Within RPBE, Ta diffusion along the coincidence-site-lattice interface between Ru(0001) and Ti-terminated TiN(111) (domain-matched at 16:13 surface unit cells, 13.9° twist, TiN carrying strains of 0.3% and 0.3%) (remark: the same calculation in r2SCAN missed its lab check; an idealized interface) is found to have an energy of the substitutional Ta above the most stable state of Ta there of 0.00 eV and an energy of the pair of substitutional Ta and a vacancy on Ru sites above the most stable state of Ta there of 1.53 eV.